First-principles data

gas-phase CF2⁺ production via e⁻ + C2F3 → CF2⁺ + CF + 2e⁻ (parent molecule: trifluorovinyl radical) was studied in CCSD(T)//ωB97X-D3(BJ) (remark: not checked against measurements), where its thermochemical threshold energy at 0 K equals 14.10 eV.

electron-impact ion-pair formation from gas-phase Ir(SiH3)(CO)4 producing Ir(SiH3)(CO)3⁻ and CO⁺ was studied in r²SCAN-D4//ωB97X-D3(BJ) (remark: not checked against measurements), where its thermochemical threshold energy at 0 K equals 12.99 eV.

the gas-phase dissociative ionization e⁻ + SbCl2(OEt) → SbCl(OEt)⁺ + Cl + 2 e⁻ was studied in r²SCAN-D4//ωB97X-D3(BJ) (remark: not checked against measurements), where its thermochemical threshold energy at 0 K equals 11.07 eV.

the gas-phase dissociative ionization e⁻ + ZnHF → ZnF + H⁺ + 2 e⁻ was studied in PBE0-D3(BJ)//ωB97X-D3(BJ) (remark: not checked against measurements), where its thermochemical threshold energy at 0 K equals 16.95 eV.

Within CCSD(T)//ωB97X-D3(BJ), electron-impact ion-pair formation from gas-phase AlH2(SH) giving AlH(SH)⁺ and H⁻ (remark: not checked against measurements) is found to have a thermochemical threshold energy at 0 K of 9.98 eV.

dissociative electron attachment to gas-phase FCO yielding F⁻ and CO was studied in r²SCAN-D4//ωB97X-D3(BJ) (remark: not checked against measurements), where its thermochemical threshold energy at 0 K equals -1.35 eV.

Within ωB97M-V//ωB97X-D3(BJ), dissociative electron attachment to gas-phase Lu(OH) giving OH⁻ and Lu (remark: not checked against measurements; an atom's spin-orbit lowering may be too small) is found to have a thermochemical threshold energy at 0 K of 4.30 eV.

Within ωB97M-V//ωB97X-D3(BJ), the gas-phase dissociative electron attachment e⁻ + SeMe(NCO) → SeMe + NCO⁻ (remark: not checked against measurements) is found to have a thermochemical threshold energy at 0 K of -0.93 eV.

Within ωB97M-V//ωB97X-D3(BJ), the gas-phase dissociative ionization e⁻ + TiCl4(AsH3) → TiCl4⁺ + AsH3 + 2 e⁻ (remark: not checked against measurements) is found to have a thermochemical threshold energy at 0 K of 11.33 eV.

Within B2GP-PLYP-D3(BJ)//ωB97X-D3(BJ), the gas-phase dissociative ionization e⁻ + S2 → S⁺ + S + 2 e⁻ (parent molecule: disulfur) (remark: not checked against measurements) is found to have a thermochemical threshold energy at 0 K of 14.61 eV.

Within CCSD(T)//ωB97X-D3(BJ), the gas-phase DEA reaction TiH2Cl + e⁻ → TiH2⁻ + Cl (remark: not checked against measurements; a ground state's spin is unsure) is found to have a thermochemical threshold energy at 0 K of 4.25 eV.

Within ωB97M-V//ωB97X-D3(BJ), the gas-phase electron-impact dissociative ionization InFI + e⁻ → I⁺ + InF + 2e⁻ (remark: not checked against measurements) is found to have a thermochemical threshold energy at 0 K of 10.98 eV.

the gas-phase dissociative ionization e⁻ + SiHFI → SiFI + H⁺ + 2 e⁻ was studied in PBE0-D3(BJ)//ωB97X-D3(BJ) (remark: not checked against measurements), where its thermochemical threshold energy at 0 K equals 15.65 eV.

Within PBE0-D3(BJ)//ωB97X-D3(BJ), electron-impact ion-pair formation from gas-phase IrO2H giving IrO2⁺ and H⁻ (remark: not checked against measurements) is found to have a thermochemical threshold energy at 0 K of 13.41 eV.

electron-impact ion-pair formation from gas-phase Si2H3 producing SiH2⁻ and SiH⁺ (parent molecule: disilenyl radical) was studied in PBE0-D3(BJ)//ωB97X-D3(BJ) (remark: not checked against measurements), where its thermochemical threshold energy at 0 K equals 9.51 eV.

the gas-phase dissociative ionization e⁻ + Hf(OEt)4 → Hf(OEt)3⁺ + OEt + 2 e⁻ was studied in ωB97M-V//ωB97X-D3(BJ) (remark: not checked against measurements; a structure keeps a stray imaginary mode), where its thermochemical threshold energy at 0 K equals 10.87 eV.

the gas-phase DEA reaction ReO2 + e⁻ → ReO⁻ + O was studied in PBE0-D3(BJ)//ωB97X-D3(BJ) (remark: not checked against measurements), where its thermochemical threshold energy at 0 K equals 5.20 eV.

Within r²SCAN-D4//ωB97X-D3(BJ), the gas-phase dissociative electron attachment e⁻ + RuHCl2 → RuCl2⁻ + H (remark: not checked against measurements) is found to have a thermochemical threshold energy at 0 K of -0.02 eV.

the gas-phase dissociative electron attachment e⁻ + Et2S2 → CH3CH2SSCH2CH2 + H⁻ (parent molecule: diethyl disulfide) was studied in PBE0-D3(BJ)//ωB97X-D3(BJ) (remark: not checked against measurements), where its thermochemical threshold energy at 0 K equals 3.52 eV.

the gas-phase electron-impact dissociative ionization Ag(PH3) + e⁻ → PH3⁺ + Ag + 2e⁻ was studied in CCSD(T)//ωB97X-D3(BJ) (remark: not checked against measurements), where its thermochemical threshold energy at 0 K equals 10.00 eV.

Within B2GP-PLYP-D3(BJ)//ωB97X-D3(BJ), Cl⁻ formation via the gas-phase ion-pair process FeCl + e → Cl⁻ + Fe⁺ + e (remark: not checked against measurements; a ground state's spin is unsure) is found to have a thermochemical threshold energy at 0 K of 7.68 eV.

gas-phase HfF⁺ production via e⁻ + HfF(NH3) → HfF⁺ + NH3 + 2e⁻ was studied in CCSD(T)//ωB97X-D3(BJ) (remark: not checked against measurements), where its thermochemical threshold energy at 0 K equals 8.07 eV.

the gas-phase electron-impact dissociative ionization e + MnI(CO) → Mn(CO)⁺ + I + 2e was studied in B2GP-PLYP-D3(BJ)//ωB97X-D3(BJ) (remark: not checked against measurements; spin-contaminated), where its thermochemical threshold energy at 0 K equals 9.33 eV.

Within CCSD(T)//ωB97X-D3(BJ), Si–S bond scission on electron attachment to gas-phase SiS giving Si⁻ and neutral S (remark: not checked against measurements) is found to have a thermochemical threshold energy at 0 K of 4.80 eV.

Within ωB97M-V//ωB97X-D3(BJ), the gas-phase DEA reaction NiH2 + e⁻ → NiH⁻ + H (remark: not checked against measurements; a ground state's spin is unsure) is found to have a thermochemical threshold energy at 0 K of 1.61 eV.

the gas-phase dissociative electron attachment e⁻ + GaH(NMe3) → GaH⁻ + NMe3 was studied in B2GP-PLYP-D3(BJ)//ωB97X-D3(BJ) (remark: not checked against measurements), where its thermochemical threshold energy at 0 K equals 0.59 eV.

Within r²SCAN-D4//ωB97X-D3(BJ), electron-impact ion-pair formation from gas-phase PF2Cl giving PF2⁺ and Cl⁻ (remark: not checked against measurements) is found to have a thermochemical threshold energy at 0 K of 9.14 eV.

Within ωB97M-V//ωB97X-D3(BJ), the gas-phase dissociative ionization e⁻ + nPrOH → nPr + OH⁺ + 2 e⁻ (parent molecule: 1-propanol) is found to have a thermochemical threshold energy at 0 K of 16.95 eV.

Within ωB97M-V//ωB97X-D3(BJ), the gas-phase electron-impact dissociative ionization e + BHBr → BBr⁺ + H + 2e (remark: not checked against measurements) is found to have a thermochemical threshold energy at 0 K of 12.38 eV.

Within CCSD(T)//ωB97X-D3(BJ), the gas-phase dissociative electron attachment e⁻ + PEt2 → PEt⁻ + C2H5 (remark: not checked against measurements) is found to have a thermochemical threshold energy at 0 K of 2.02 eV.

Within CCSD(T)//ωB97X-D3(BJ), the gas-phase ion-pair formation e⁻ + OsOCl → OsO⁺ + Cl⁻ + e⁻ (remark: not checked against measurements; some of this molecule's thresholds have a large triples correction; a ground state's spin is unsure) is found to have a thermochemical threshold energy at 0 K of 9.92 eV.

Within B2GP-PLYP-D3(BJ)//ωB97X-D3(BJ), electron-impact ion-pair formation from gas-phase SbFCl2 giving SbCl2⁺ and F⁻ (remark: not checked against measurements) is found to have a thermochemical threshold energy at 0 K of 9.52 eV.